Computed values

With PBE, we obtain for WMoO5 (Amm2) (-0.5% biaxial strain in the (100) plane) a lattice constant a of 3.813 Å, a b-axis lattice constant of 3.759 Å, a lattice parameter c of 13.01 Å, a theoretical density of 6.407 g/cm3, an average distance from each atom to its closest neighbor of 1.906 Å and a smallest first-neighbour distance of molybdenum of 1.896 Å.
Calculations on Sr2Fe2As3 (C2/m) with PBE yield a lattice constant a of 16.11 Å, a b-axis lattice constant of 4.105 Å, a lattice parameter c of 11.78 Å and a conventional unit-cell parameter β of 124.0 °.
With LDA, we obtain for Ga3AlN2AsP (Cm) (+1.5% biaxial strain in the (010) plane) a lattice constant a of 7.155 Å, a b-axis lattice constant of 6.935 Å, a lattice parameter c of 5.035 Å, a theoretical density of 4.919 g/cm3, an average distance from each atom to its closest neighbor of 2.078 Å and a smallest first-neighbour distance of nitrogen of 1.943 Å.
With PBE, we obtain for ordered Hf0.4Zr0.6O2 (R-3m) a lattice constant a of 3.606 Å, a lattice parameter c of 44.17 Å, a theoretical density of 7.918 g/cm3 and an average distance from each atom to its closest neighbor of 2.200 Å.